DFT results

## Nb3ON2 (P4/mmm)
TPSS results
remark: doubtful: it includes the strain energy of another functional's geometry
energy of mixing ΔE_mix (reference states: NbO and NbN, both in space group Pm-3m): -81.59 meV/atom